Calculated properties

r2SCAN ΔSCF on r2SCAN+rVV10 geometries predicts that a surface Hf atom (bonded to 6 O, and to F of the adsorbate; 1.2 Å below the adsorbate-free surface's top heavy atom) beside intact adsorbed hexafluorobutadiene on clean (-111)-oriented monoclinic HfO2 surface (surface coverage 0.76 nm⁻²) (remark: its lab check passed, but had no case like this; at best metastable, as a reacted form is lower; less sure for a transition metal in a compound) has a Hf 4f7/2 BE shift from the substrate signal of 0.32 eV, a Hf 4f7/2 initial-state shift vs. the substrate line of 0.23 eV and a ΔBE_final(Hf 4f7/2) vs. substrate peak of 0.09 eV.